DFT results

Ca₃FeScSi₃O₁₂ (#206); HSE; calculated smallest direct gap 4.14 eV
Rb3TlV2Cl9 (C2/m); HSE; calculated smallest direct gap 0.61 eV; calculated energy gap including spin-orbit interaction 0.59 eV
C₉H₈N₂O₆ (#2); HSE; calculated smallest direct gap 3.08 eV; calculated energy gap including spin-orbit interaction 2.99 eV
Rb₂K₃TeO₆ (#12); HSE; calculated smallest direct gap 0.72 eV